| Compound | Case | Method | Remark | Energy to remove one atom from the cluster as an isolated adatom [eV] |
|---|---|---|---|---|
| AlN(10$\bar{1}$0)-supported Mg_3 cluster (bare support) | minimum-energy configuration found, non-reacted with the surface | GGA-PBEsol | the same calculation in r2SCAN+rVV10 missed its lab check; the program warned about an electronic state | 0.07 |
| Ti_5 cluster on 1L-MoTe$_{2}$ | minimum-energy configuration found, non-reacted with the surface | r2SCAN+rVV10 | this method missed its lab check; rests on an intact structure that is metastable against reacting with the surface; the program warned about an electronic state | 1.92 |
| Ni_3 on θ-TaN(0001) terminated by 1 ML NH at the next N sites | minimum-energy configuration found, non-reacted with the surface | RPBE | the same calculation in r2SCAN+rVV10 missed its lab check; a much lower form counts as reacted only by a slightly stretched bond; rests on an intact structure that is metastable against reacting with the surface; an idealized termination | 1.78 |
| 6-atom Zn cluster on the Co(0001) surface | minimum-energy configuration found, non-reacted with the surface | r2SCAN+rVV10 | this method missed its lab check; a larger cell may hold a lower, longer shape; the program warned about an electronic state | 0.30 |